HfSiC2 in P-4m2, -0.75% biaxial strain in the (001) plane / r2SCAN meta-GGA / lattice constant a 3.275 Å / unit-cell parameter c 4.824 Å / D<sub>calc</sub> 7.402 g cm⁻³ / average nearest-neighbor distance ⟨d<sub>NN</sub>⟩ 1.989 Å / min. Si–1NN distance 1.941 Å / first-shell Si bond distance (max.) 1.941 Å
rhombohedral YOF in R-3m / GGA-PBEsol / lattice constant a 3.774 Å / unit-cell parameter c 18.81 Å / D<sub>calc</sub> 5.322 g cm⁻³ / average nearest-neighbor distance ⟨d<sub>NN</sub>⟩ 2.304 Å [experimental value: a = 3.797, c = 18.89 Å (rhombohedral, hexagonal axes, stoichiometric), density = 5.23 g/cm³ (rhombohedral, powder, X-ray density, X-ray diffraction)]
zinc blende ZnSe in F-43m, cubic, -2% biaxial strain in the (111) plane / GGA-PBEsol / lattice constant a 5.581 Å / D<sub>calc</sub> 5.519 g cm⁻³ / average nearest-neighbor distance ⟨d<sub>NN</sub>⟩ 2.413 Å / min. Zn–1NN distance 2.413 Å / first-shell Zn bond distance (max.) 2.430 Å / strain along the (111) plane normal 1.374 % [experimental value: unstrained ZnSe (F-43m): density = 5.266 g/cm³; unstrained ZnSe (zincblende, F-43m): a = 5.67 Å (300 K)]
zinc blende AlAs in F-43m, cubic / GGA-PBEsol / lattice constant a 5.682 Å / D<sub>calc</sub> 3.691 g cm⁻³ / average nearest-neighbor distance ⟨d<sub>NN</sub>⟩ 2.460 Å / mean interatomic distance between aluminum and its 4 nearest neighbouring atoms 2.460 Å [experimental value: a = 5.661 Å (zincblende, 298 K), density = 3.76 g/cm³ (zincblende)]
Ru3Cu in P-6m2 / GGA-PBEsol / lattice constant a 2.674 Å / unit-cell parameter c 8.425 Å / D<sub>calc</sub> 11.67 g cm⁻³ / average nearest-neighbor distance ⟨d<sub>NN</sub>⟩ 2.598 Å
AlBNAs in R3m, -3% biaxial strain in the (0001) plane / GGA-PBEsol / lattice constant a 3.153 Å / unit-cell parameter c 16.43 Å / D<sub>calc</sub> 4.460 g cm⁻³ / average nearest-neighbor distance ⟨d<sub>NN</sub>⟩ 1.767 Å / min. N–1NN distance 1.572 Å / first-shell N bond distance (max.) 1.572 Å
rutile-type RuO<sub>2</sub> / GGA-PBEsol / lattice constant a 4.466 Å / unit-cell parameter c 3.094 Å / D<sub>calc</sub> 7.161 g cm⁻³ / average nearest-neighbor distance ⟨d<sub>NN</sub>⟩ 1.933 Å [experimental value: a = 4.49, c = 3.106 Å, density = 6.97 g/cm³ (rutile)]
MgZnO2 in R-3m / GGA-PBEsol / lattice constant a 3.007 Å / unit-cell parameter c 14.62 Å / D<sub>calc</sub> 5.295 g cm⁻³ / average nearest-neighbor distance ⟨d<sub>NN</sub>⟩ 2.111 Å / min. Zn–1NN distance 2.141 Å / first-shell Zn bond distance (max.) 2.141 Å
rock-salt LaAs in Fm-3m / GGA-PBEsol / lattice constant a 6.110 Å / D<sub>calc</sub> 6.227 g cm⁻³ / average nearest-neighbor distance ⟨d<sub>NN</sub>⟩ 3.055 Å / mean interatomic distance between lanthanum and its 6 nearest neighbouring atoms 3.055 Å [experimental value: a = 6.13 Å (NaCl type (B1))]
GaAl2P3 in Imm2 / GGA-PBEsol / lattice constant a 3.863 Å / length of lattice vector b 11.59 Å / unit-cell parameter c 5.459 Å / D<sub>calc</sub> 2.945 g cm⁻³ / average nearest-neighbor distance ⟨d<sub>NN</sub>⟩ 2.362 Å
Nb2C in P-3m1, at 12 GPa / GGA-PBEsol / lattice constant a 3.063 Å / unit-cell parameter c 4.868 Å / D<sub>calc</sub> 8.306 g cm⁻³ / average nearest-neighbor distance ⟨d<sub>NN</sub>⟩ 2.155 Å / min. Nb–1NN distance 2.155 Å / first-shell Nb bond distance (max.) 2.155 Å [experimental value: Nb2C (Mo2C type, P-3m1) at ambient pressure: a = 3.122, c = 4.964 Å, density = 7.85 g/cm³ (x-ray)]
Cr3Si in Pm-3n / GGA-PBEsol / lattice constant a 4.464 Å / D<sub>calc</sub> 6.872 g cm⁻³ / average nearest-neighbor distance ⟨d<sub>NN</sub>⟩ 2.298 Å [experimental value: a = 4.555 Å (A15), density = 6.52 g/cm³ (A15, pycnometric)]
Ba<sub>2</sub>NCl in R-3m, rhombohedral / r2SCAN meta-GGA / lattice constant a 4.100 Å / unit-cell parameter c 22.86 Å / D<sub>calc</sub> 4.851 g cm⁻³ / average nearest-neighbor distance ⟨d<sub>NN</sub>⟩ 2.923 Å
cubic ZrN, at 16 GPa / GGA-PBEsol / lattice constant a 4.473 Å / D<sub>calc</sub> 7.812 g cm⁻³ / average nearest-neighbor distance ⟨d<sub>NN</sub>⟩ 2.236 Å / min. N–1NN distance 2.236 Å / first-shell N bond distance (max.) 2.236 Å / ΔV/V<sub>0</sub> -5.167 % [experimental value: ZrN (cubic, Fm-3m) at ambient pressure: density = 7.09 g/cm³ (298 K); ZrN (rock salt, Fm-3m) at ambient pressure: a = 4.61 Å]
beta-cristobalite SiO<sub>2</sub> in I-42d, tetragonal, at 8 GPa / r2SCAN meta-GGA / lattice constant a 4.368 Å / D<sub>calc</sub> 2.836 g cm⁻³ / average nearest-neighbor distance ⟨d<sub>NN</sub>⟩ 1.610 Å / min. O–1NN distance 1.610 Å / first-shell O bond distance (max.) 1.610 Å / ΔV/V<sub>0</sub> -21.98 % [experimental value: SiO2 (amorphous, fused quartz fiber) at ambient pressure: density = 2.2 g/cm³; SiO2 (β-cristobalite, I-42d) at ambient pressure: a = 5.07, c = 7.17 Å]
NaInO<sub>2</sub> in R-3m, rhombohedral / GGA-PBEsol / lattice constant a 3.245 Å / unit-cell parameter c 16.39 Å / D<sub>calc</sub> 5.659 g cm⁻³ / average nearest-neighbor distance ⟨d<sub>NN</sub>⟩ 2.267 Å / min. In–1NN distance 2.210 Å / first-shell In bond distance (max.) 2.210 Å [experimental value: a = 3.235, c = 16.35 Å (CsCl2I type)]